Q: What does r²SCAN give for the vacancy–silicon complex (V_In–Si_Ga) in monoclinic IGZO (space group P2/m, No. 10) (Ga and Zn ordered in rows, charge -2, C1 symmetry, local vibrational mode: the highest of 4, mainly a stretch of O-Si) (remark: its lab check passed, but had no case like this)?
A: The harmonic wavenumber is 919 1/cm, the wavenumber ν̃ in the harmonic approximation (Si-30 replacing Si-28 on the defect's Si site) is 910 1/cm and the harmonic wavenumber after ¹⁶O → ¹⁸O isotopic substitution of one oxygen atom 1.63 Å from the defect's silicon is 885 1/cm.

Q: What does ωB97M-V//r²SCAN+rVV10 give for bis(acetylacetonato)dicarbonylruthenium adsorbed on a full inhibitor layer of acetic acid (bound by AcOH + OH* → C2H3O2* + H2O; 3.4 per nm²) on a-SiO2 with an OH site density of 4.1 sites/nm² (supercell area of 1.45 nm²) (remark: not checked against measurements; crowded by its periodic images; one patch of a glass that a learned potential made; the slab has a lower form)?
A: The molecular ΔE_ads (negative for binding) is -1.19 eV.